First-principles data

Within RPBE//rev-vdW-DF2, Ru(Me-amd)2(CO)2 adsorbed on Ru(10-15) precovered with 23.6 B per nm² (1.69 nm² cell, Me-amd: N,N'-dimethylacetamidinate) (remark: the same calculation in rev-vdW-DF2 missed its lab check on clean surfaces; an adsorbed state may be short-lived; the search may have missed a lower arrangement of the layer; the clean surface was searched harder than the layer; it binds differently on the clean surface) is found to have a change in adsorption energy from the clean surface (positive if weaker) of 0.47 eV.